DFT results

## bismuth ruthenium oxide (BiRuO4) (space group #7)
r²SCAN and PBEsol+U results
highest longitudinal piezoelectric constant e: 3.06 C/m2
effective d33 along the optimum direction: 39.0 pC/N
highest piezoelectric d constant for shear deformation: 94.4 pC/N
unsigned hydrostatic piezo coefficient dh: 12.9 pC/N
effective g33 along the optimum direction: 66.5 mV m/N
highest thickness coupling coefficient k_t²: 8.1 %

## Sr2Ti6O11N2 (space group #8), electrons in the conduction band
r²SCAN + SOC results
Seebeck coefficient S at T = 600 K and doping concentration 1e+18 cm⁻³: -731 μV K⁻¹
Seebeck coefficient S at T = 600 K and doping concentration 1e+19 cm⁻³: -532 μV K⁻¹
Seebeck coefficient S at T = 600 K and doping concentration 1e+20 cm⁻³: -333 μV K⁻¹
Seebeck coefficient S at T = 600 K and doping concentration 1e+21 cm⁻³: -136 μV K⁻¹